According to HSE06, Si incorporated on the Ge sublattice (5-fold site) in Ca2Ir4ZnGe3 [C222, orthorhombic] (1 out of 9) has a substitution energy of -0.83 eV. According to HSE06, the CaHOF(100) surface [Pmn2_1, orthorhombic] (film 7.0 angstroms in thickness) has an electron affinity of 1.32 eV. According to MS0, neutral Mg on the Ca site in CaMg2La [Fm-3m, cubic] (supercell size: 32 atoms, reference: pure elements) (remark: doubtful: it includes the strain energy of another functional's geometry) has a formation energy of 0.21 eV. At the BLYP level, the WCr(001) surface [Imma, orthorhombic] (film 17.0 angstroms in thickness) shows a density of states within about 0.2 eV of the Fermi level of 0.765 states/eV per atom. At the LAK level, Hf2Zr2CN3 [P3m1, trigonal] shows a density of states within about 0.4 eV of the Fermi level of 0.237 states/eV per atom. At the PBEsol level, CaPt4Ge2 [P42/mnm] (remark: without LO-TO splitting) shows a highest zone-center phonon frequency of 243 cm⁻¹. According to PBEsol, Pb incorporated on the Ga sublattice in Y2Rh3GaGe4 [P-4m2, tetragonal] (1 out of 4) has a density of states within about 0.4 eV of the Fermi level of 0.466 states/eV per atom. At the vdW-DF-cx level, Lu incorporated on the Zr sublattice (site 1 of 4) in Zr5Te6 [P-3m1, trigonal] (1 out of 15) shows a density of states within about 0.4 eV of the Fermi level of 0.645 states/eV per atom. According to GAM, MnPt3Sb8 [R-3] (remark: not the ground state) has a net magnetic moment of 0.25 μB per atom. At the HSE06 level, the CdZn2S2Te(11-20) surface [P3m1, trigonal] (film 4.1 angstroms in thickness) shows a computed smallest direct gap of 3.276 eV. At the HSE06+D3 level, ordered In0.75Ga0.25Se [Cm, monoclinic] shows a computed band gap of 1.21 eV. At the r²SCAN+rVV10 level, the NaCrSe2(11-20) surface [R3m, rhombohedral] (film 3.7 angstroms in thickness) shows a largest spin moment on one atom of 3.079 μB. According to HSE06, the Sr2Ag2Ge(010) surface [C2/c, monoclinic] (film 8.9 angstroms in thickness) has a computed band gap of 0.00 eV. According to PBEsol+D3(BJ), AgAuInBSe4 [I-4, tetragonal] has a density of states within about 0.4 eV of the Fermi level of 0.147 states/eV per atom. According to r²SCAN+SOC, TiMo3Te8 [P-6m2, hexagonal] has a density of states within about 0.4 eV of the Fermi level of 0.234 states/eV per atom. According to HSE06, the FePdNi4(100) surface [C2/m, monoclinic] (film 11.3 angstroms in thickness) (remark: doubtful: it includes the strain energy of another functional's geometry) has a surface energy of 1.82 J/m². At the HSE06 level, a sheet of FeWO4Cl [P4/nmm] (2 layers) (remark: not the ground state) shows a computed band gap of 3.06 eV. According to PBEsol, Sb incorporated on the Pb sublattice in inverse perovskite Ba3PbO (1 out of 7) has a substitution energy of -0.94 eV. According to r²SCAN+D3(BJ), Ta4Ru [I4/m, tetragonal] has a volume of 16.8 Å³ per atom. According to rev-vdW-DF2, Zn substituting for Pd (4-fold site) in LaPd2Al2 [P4/nmm] (1 in 16) has a density of states within about 0.4 eV of the Fermi level of 0.701 states/eV per atom. At the rVV10 level, As substituting for S (site 2 of 3) in P2S5 [C2/c] (1 in 40) shows a net spin moment of the cell of 1 μB and a largest spin moment on one atom of 0.134 μB. At the PBEsol level, the Y2RhZn6(11-20) surface [P-3m1, trigonal] (film 8.4 angstroms in thickness) shows a work function of 4.17 eV. At the PBEsol level, ordered Zn0.5Cd0.5As4 [P-1, triclinic] shows a density of states within about 0.4 eV of the Fermi level of 0.143 states/eV per atom. At the HSE06 level, the MgTi2Pt2(100) surface [P4/mbm, tetragonal] (film 7.5 angstroms in thickness) shows a work function of 4.18 eV. According to r2SCAN, SnBiSe3 [P2_1/m, monoclinic] has a density of states within about 0.2 eV of the Fermi level of 0.372 states/eV per atom. At the HSE06 level, Rb2SrCdAs2 [P-4m2, tetragonal] shows a computed widest gap near the Fermi level of 1.111 eV and a computed gap between filled and empty levels of 1.111 eV. At the r²SCAN+SOC level, P incorporated on the Te sublattice (site 1 of 2) in Cu2CdGeSTe3 [Cm, monoclinic] (1 out of 12) (remark: doubtful: it includes the strain energy of another functional's geometry) shows a substitution energy of 0.60 eV. At the r²SCAN+SOC level, a neutral Bi vacancy in Rh6B2Sn3Bi2 [P-62m] (26-atom cell, from the pure elements) shows a formation energy of 1.62 eV. At the r²SCAN+D3(BJ) level, a neutral Ag-on-Cu antisite (next to 6 Ag and 6 Cu) in Ag2Cu3 [P42/m] (30-atom cell, Ag-rich) shows a formation energy of 0.29 eV. At the r2SCAN level, As incorporated on the S sublattice (next to 3 Sn) in ZrSn3S4Se4 [C2/m, monoclinic] (1 out of 8) shows a substitution energy of 1.65 eV. According to r2SCAN, Ti2Ta [P6/mmm, hexagonal] has a density of states within about 0.2 eV of the Fermi level of 1.224 states/eV per atom and a mean Fermi velocity of 2.932 10⁵ m/s. According to HSE06, a neutral O vacancy defect (site 3 of 3) in BiGaO3 [Pmc2_1, orthorhombic] (supercell size: 30 atoms) has a computed widest gap near the Fermi level of 2.091 eV and a computed gap between filled and empty levels of 2.091 eV.